DFT results

According to DFT (r2SCAN), Fe4Ni15As (C2/m) has a highest magnetic moment on any atom of 3.21 Bohr magnetons, a magnetisation μ0M of 1.21 T, an abs(P(EF)) of 55 % and a FM stabilisation energy against the most favourable competing order of 30 meV per magnetic atom.
At the DFT (r2SCAN) level, NpSc5Ru6 (Cmmm) (remark: the magnetic order is undecided) shows a highest magnetic moment on any atom of 2.24 Bohr magnetons, a magnetisation μ0M of 0.10 T and an abs(P(EF)) of 19 %.
According to DFT (r2SCAN), Nb2Fe3Ga (P63/mmc) has a highest magnetic moment on any atom of 2.41 Bohr magnetons, a magnetisation μ0M of 0.00 T, an abs(P(EF)) of 0.00 % and a FM stabilisation energy against the most favourable competing order of -34 meV per magnetic atom.
At the r2SCAN+rVV10 level, Cu6MnWSe8 (F-43m) shows a highest magnetic moment on any atom of 3.47 Bohr magnetons, a magnetisation μ0M of 0.10 T, an abs(P(EF)) of 100 % and a FM stabilisation energy against the most favourable competing order of 92 meV per magnetic atom.
At the r2SCAN+U+rVV10 level, MgMo2O4 (Fd-3m) shows a highest magnetic moment on any atom of 1.74 Bohr magnetons, a magnetisation μ0M of 0.00 T and a FM stabilisation energy against the most favourable competing order of -229 meV per magnetic atom.
At the r2SCAN+U+rVV10 level, Mn7Sb10O18I8 (P-1) (remark: the magnetic order is undecided) shows a highest magnetic moment on any atom of 4.19 Bohr magnetons, a magnetisation μ0M of 0.06 T and a FM stabilisation energy against the most favourable competing order of -5 meV per magnetic atom.
At the r2SCAN+U level, CaFeP2O7 (P-1) shows a highest magnetic moment on any atom of 3.50 Bohr magnetons, a magnetisation μ0M of 0.00 T and a FM stabilisation energy against the most favourable competing order of -2 meV per magnetic atom.
According to DFT (r2SCAN), AgSi23O48 (P1) (remark: the magnetic order is undecided) has a highest magnetic moment on any atom of 0.80 Bohr magnetons, a magnetisation μ0M of 0.04 T and a FM stabilisation energy against the most favourable competing order of 0.0 meV per magnetic atom.
According to DFT (r2SCAN), ZrRu3O8 (Immm) (remark: the magnetic order is undecided) has a highest magnetic moment on any atom of 1.00 Bohr magnetons, a magnetisation μ0M of 0.17 T and an abs(P(EF)) of 32 %.
At the r2SCAN+rVV10 level, Ca6Tl5 (Immm) (remark: the magnetic order is undecided) shows a highest magnetic moment on any atom of 0.13 Bohr magnetons, a magnetisation μ0M of 0.03 T, an abs(P(EF)) of 47 % and a FM stabilisation energy against the most favourable competing order of 2 meV per magnetic atom.
According to DFT (r2SCAN), quadruple perovskite SmCu3Mn4O12 (Im-3) (remark: 4f moments left out) has a highest magnetic moment on any atom of 2.72 Bohr magnetons, a magnetisation μ0M of 0.61 T, an abs(P(EF)) of 100 % and a FM stabilisation energy against the most favourable competing order of -81 meV per magnetic atom.
According to DFT (r2SCAN), Y4Fe3Al16 (P4/mmm) has a highest magnetic moment on any atom of 1.84 Bohr magnetons, a magnetisation μ0M of 0.00 T, an abs(P(EF)) of 0.00 % and a FM stabilisation energy against the most favourable competing order of -67 meV per magnetic atom.
At the DFT (r2SCAN) level, Ta44CrB90 (C2/m) (remark: the magnetic order is undecided) shows a highest magnetic moment on any atom of 2.73 Bohr magnetons, a magnetisation μ0M of 0.03 T and an abs(P(EF)) of 2 %.
At the r2SCAN+U level, Fe2V4O13 (P21/c) shows a highest magnetic moment on any atom of 4.00 Bohr magnetons, a magnetisation μ0M of 0.00 T and a FM stabilisation energy against the most favourable competing order of -6 meV per magnetic atom.
At the DFT (r2SCAN) level, Mn2Ga2Si (P-3m1) (remark: the magnetic order is undecided) shows a highest magnetic moment on any atom of 2.46 Bohr magnetons, a magnetisation μ0M of 0.77 T, an abs(P(EF)) of 33 % and a FM stabilisation energy against the most favourable competing order of 3 meV per magnetic atom.
According to DFT (r2SCAN), Sr10Fe10O27 (Pmm2) (remark: the magnetic order is undecided) has a highest magnetic moment on any atom of 3.62 Bohr magnetons, a magnetisation μ0M of 0.00 T, an abs(P(EF)) of 0.00 % and a FM stabilisation energy against the most favourable competing order of -28 meV per magnetic atom.